Calculated properties

r2SCAN-D4//ωB97X-D3(BJ) gives the gas-phase dissociative ionization e⁻ + IrCp(C2Me2)(CO) → IrCp(C2Me2) + CO⁺ + 2 e⁻ (C2Me2: 2-butyne) (remark: not checked against measurements) a thermodynamic energy threshold E_thr at 0 K of 15.23 eV.